Computed values

compound	functional	remark	result
barium oxide (100) with a KLaTe2(11-20) overlayer	r²SCAN+rVV10	-	ideal work of separation 0.68 J m-2; minimum atom–atom distance between film and substrate 2.15 Å; potential step due to the interface dipole 2.08 eV
Pm-3m LaSn3(110) on P-3m1 ZrS2(0001)	r²SCAN+rVV10	this method failed a lab check: work of separation	ideal work of separation 0.90 J m-2
RbNdSe2(10-14) on cadmium tin arsenide (110)	r²SCAN+rVV10 with HSE06 band edges	4f levels left out	VBO (RbNdSe2 relative to CdSnAs2) -0.77 eV; CBO (RbNdSe2 relative to CdSnAs2) 1.54 eV
potassium phosphide (10-10) on calcium fluoride (111)	r²SCAN+rVV10 with HSE06 band edges	-	VBO (K3P relative to CaF2) 6.99 eV; CBO (K3P relative to CaF2) -1.63 eV